First-principles data

When cubic Y$_{3}$ScO (Pm$\bar{3}$m) is calculated with DFT (r2SCAN) (remark: the crystal is unstable), the energy given off on taking up solid Mg is 0.42 eV per Mg atom.

We ran DFT (r2SCAN) on orthorhombic YMg$_{3}$Ga$_{2}$ (Immm) and found that its energy given off on taking up solid Mg is 0.00 eV per Mg atom and its mass that the first step takes up as Mg is 0.0 %.